crystal & space group & system & theory & result \\
\hline
Ba4Mn2O7 & Cmce, no. 64 & absolute temperature 300 K & r2SCAN+U & upper cut-off frequency enclosing 50% of the integrated spectral thermal conductivity κ(ω) for 100 nm grains 61 1/cm; upper cut-off frequency enclosing 90% of the integrated spectral thermal conductivity κ(ω) for 100 nm grains 219 1/cm \\
MnO6SnY2 & R3, no. 146 & absolute temperature 600 K & r2SCAN+U & 50% thermal conductivity accumulation frequency 59 1/cm; 90% thermal conductivity accumulation frequency 166 1/cm \\